DFT results

Formula  Symmetry  System  Theory  Remark  Result
CsCNS  Pnma  +1% biaxial strain in the (001) plane  DFT-PBEsol  -  strain energy 0.184 meV/atom; mean in-plane stress (negative in compression) 0.192 GPa
ZrTiO4  Cmmm, No. 65  +1.5% shear strain between [100] and [001]  CHGNet 0.3.0 (machine-learned potential)  -  strain energy 0.857 meV/atom; shear stress component 1.564 GPa
LiCuBr2  P-4m2, No. 115  +0.75% biaxial strain in the (001) plane  PET-MAD-S 1.6+D3(BJ) (machine-learned potential)  -  strain energy 0.134 meV/atom; mean in-plane stress (negative in compression) 0.137 GPa
BiSbS3  -  2D sheet, +0.8% biaxial strain in its plane  DFT-PBE  -  strain energy 0.958 meV/atom; mean normal membrane stress (tension positive) 0.747 N/m
Ba3Ti2SnO9  P4/mmm, No. 123  +1.6% biaxial strain in the (100) plane  rigid-ion Morse (force field)  -  strain energy 4.969 meV/atom; mean in-plane stress (negative in compression) 3.662 GPa
rock salt NaBr  -  +3% biaxial strain in the (001) plane  PW91  -  strain energy 4.886 meV/atom; mean in-plane stress (negative in compression) 1.094 GPa
ScTiC2  R-3m  +2% uniaxial strain along [0001]  SevenNet-l3i5 (machine-learned potential)  -  strain energy 4.690 meV/atom; uniaxial stress σ (positive in tension) 6.649 GPa
rutile GeO2  P42/mnm  +1.5% uniaxial strain along [001], other dimensions held  DFT-PBEsol  -  strain energy 3.121 meV/atom; uniaxial stress σ (positive in tension) 7.533 GPa
InAs  -  +2% uniaxial strain along [111], other dimensions held  PET-MAD-S 1.6+D3(BJ) (machine-learned potential)  -  strain energy 3.479 meV/atom; uniaxial stress σ (positive in tension) 1.973 GPa
VFeBr6  -  2D sheet, -0.8% biaxial strain in its plane  SevenNet-l3i5 (machine-learned potential)  not the ground state  strain energy 0.538 meV/atom; mean normal membrane stress (tension positive) -0.238 N/m
Ge2Si3  Imm2, No. 44  -0.5% uniaxial strain along [001]  Tersoff (force field)  -  strain energy 0.166 meV/atom; uniaxial stress σ (positive in tension) -0.510 GPa
GaAl2As3  P3m1, No. 156  +1% biaxial strain in the (11-20) plane  GFN1-xTB (tight binding)  -  strain energy 1.629 meV/atom; mean in-plane stress (negative in compression) 1.158 GPa
NiCr2O4  Fd-3m, No. 227  -1.5% uniaxial strain along [001]  MACE-MPA-0 (machine-learned potential)  -  strain energy 1.295 meV/atom; uniaxial stress σ (positive in tension) -2.526 GPa
Hf3ZrO8  P-42m, No. 111  +1% biaxial strain in the (001) plane, other dimensions held  DFT-PBEsol  -  strain energy 3.863 meV/atom; mean in-plane stress (negative in compression) 6.086 GPa
Na2TiMoO6  R3, No. 146  +3% biaxial strain in the (0001) plane  PET-OMAD-S (machine-learned potential)  -  strain energy 14.26 meV/atom; mean in-plane stress (negative in compression) 6.278 GPa
SiO2  P6222  -4.5% uniaxial strain along [1-100], other dimensions held  Tersoff (force field)  -  strain energy 13.63 meV/atom; uniaxial stress σ (positive in tension) -6.744 GPa
GeSiO4  Cmmm, No. 65  +1.6% uniaxial strain along [100], other dimensions held  PET-OMAD-S (machine-learned potential)  -  strain energy 3.695 meV/atom; uniaxial stress σ (positive in tension) 8.343 GPa
In2AlSb3  I-4m2  +1% biaxial strain in the (001) plane, other dimensions held  DFT-r2SCAN  -  strain energy 2.173 meV/atom; mean in-plane stress (negative in compression) 1.029 GPa
NiAgAl2  R3m, No. 160  -1.5% biaxial strain in the (0001) plane  EAM (force field)  doubtful: it relaxed to a cell whose proportions differ from the given one's by over 8%  strain energy 4.237 meV/atom; mean in-plane stress (negative in compression) -2.985 GPa
Co3Ni4Cu  P4mm, No. 99  +2% uniaxial strain along [100], other dimensions held  PET-OMat-S (machine-learned potential)  -  strain energy 4.200 meV/atom; uniaxial stress σ (positive in tension) 6.000 GPa
δ-MoN  P6_3mc, No. 186  -4.5% uniaxial strain along [0001]  PET-OMAD-S (machine-learned potential)  -  strain energy 32.37 meV/atom; uniaxial stress σ (positive in tension) -23.44 GPa
SiGe7  P3m1, No. 156  -4.5% uniaxial strain along [0001], other dimensions held  DFT-PBEsol  -  strain energy 23.12 meV/atom; uniaxial stress σ (positive in tension) -7.620 GPa
Sr2TiSnO6  P4mm, No. 99  +2.25% biaxial strain in the (001) plane, other dimensions held  MACE-MPA-0 (machine-learned potential)  -  strain energy 13.79 meV/atom; mean in-plane stress (negative in compression) 6.979 GPa
2H-WSe2  -  -1.5% biaxial strain in the (0001) plane  PBE+D3(BJ)  -  strain energy 6.855 meV/atom; mean in-plane stress (negative in compression) -3.712 GPa
chalcopyrite BeSnAs2  -  +0.5% uniaxial strain along [110]  DFT-PBEsol  -  strain energy 0.194 meV/atom; uniaxial stress σ (positive in tension) 0.566 GPa
double perovskite MgPb2TeO6  Fm-3m, No. 225  +1.5% biaxial strain in the (001) plane, other dimensions held  DFT-r2SCAN  -  strain energy 5.393 meV/atom; mean in-plane stress (negative in compression) 4.334 GPa
Mn3PtN  P-4m2, No. 115  -3.6% biaxial strain in the (001) plane  PET-OMat-S (machine-learned potential)  doubtful  strain energy 21.41 meV/atom; mean in-plane stress (negative in compression) -7.424 GPa
WMo3S3Se5  P3m1  +1.6% biaxial strain in the (0001) plane  PET-OMAD-S+D3(BJ) (machine-learned potential)  -  strain energy 7.314 meV/atom; mean in-plane stress (negative in compression) 4.014 GPa
chalcopyrite LiInTe2  -  +1.5% biaxial strain in the (001) plane  DFT-PBEsol  -  strain energy 1.115 meV/atom; mean in-plane stress (negative in compression) 0.362 GPa
MnFeCo2  P4mm  +1% uniaxial strain along [100]  PET-OMat-S (machine-learned potential)  -  strain energy -2.080 meV/atom; uniaxial stress σ (positive in tension) -0.920 GPa
InGaMgO4  R3m  +1% uniaxial strain along [0001]  DFT-PBE  -  strain energy 0.641 meV/atom; uniaxial stress σ (positive in tension) 1.703 GPa
Al2AsSb  R3m, No. 160  -2% uniaxial strain along [11-20]  DFT-PBEsol  -  strain energy 2.984 meV/atom; uniaxial stress σ (positive in tension) -1.828 GPa